compound & case & functional & remark & k$_{B}$ T² d ln k$_{des}$/dT for molecular desorption at 400 °C [eV] & log10 of the first-order rate constant for molecular desorption in s⁻¹ at 250 °C & log10 of the first-order rate constant for molecular desorption in s⁻¹ at 400 °C & log10 of the first-order rate constant for molecular desorption in s⁻¹ at 550 °C \\
\hline
OH-terminated amorphous SiO$_{2}$ (4.1 OH nm⁻²) & MoOF4 adsorbed on a full inhibitor layer of bis(dimethylamino)dimethylsilane (bound by SiMe2(NMe2)2 + H* → SiC4H12N* + C2H7N; 2.1 per nm²), A = 1.45 nm² per cell & transition-state theory on HSE06-D3(BJ)//r2SCAN+rVV10 & not checked against measurements; one patch of a glass that a learned potential made; the slab has a lower form; with estimated vibrations & 0.96 & 8.9 & 10.9 & 12.2 \\